Calculated properties

| crystal | symmetry | method | average of the 5 shortest interatomic distances from the Te site [Å] |
|---|---|---|---|
| AgYTe2 | C2/m | r2SCAN meta-GGA | 2.994 |